Calculated properties

[DFT-HSE06] Cr₃Mn₃O₈ (space group C2/m, no. 12), vanadium atom occupying a Cr lattice site (site 1 of 2), 1 in 6 (remark: not the ground state): theoretical width of the largest electronic gap close to E_F = 2.052 eV, theoretical occupied-unoccupied gap = 2.052 eV, net magnetic moment of the simulation cell (spin only) = 45 Bohr magnetons, largest local spin magnetic moment μ_spin = 4.244 Bohr magnetons
[DFT-r2SCAN] TiCoGa₂ (001) (space group Cmcm, no. 63), 12.3 Å film: ⟨d_NN⟩ = 2.411 Å, film thickness t from the outermost nuclear positions = 11.69 Å, minimum atomic pair distance r_min = 2.348 Å
[DFT (LDA)] MoAs₂ (010) (space group C2/m, no. 12), 4.9 Å film: work function Φ = 4.80 eV
[DFT (LDA)] K₄ThO₄ (space group C2/m, no. 12), neutral Oᵢ defect, 27-atom cell, from the pure elements (remark: doubtful: it includes the strain energy of another functional's geometry): E_form = 0.00 eV
[DFT-PBEsol] AuInSn (space group F4̄3m, no. 216), Ga_In defect, 1 in 8: substitutional energy = 0.10 eV
[DFT-r2SCAN] BaSrLa₂CoTe₂O₁₂ (space group R3, no. 146) (remark: doubtful): m_h* (harmonic average over directions) = 7.686 m_e
[MGGAC] HfWO₄, (100) surface slab, about 10 Å thick ({110} on the underlying tetragonal axes), with S for the outermost O: density of states within about 0.2 eV of the Fermi energy = 0.464 states/eV per atom
[rev-vdW-DF2] V2Ir3Zn (space group P4/mmm), Al substituting for Zn, 1 in 4: density of states within about 0.4 eV of the Fermi energy = 0.845 states/eV per atom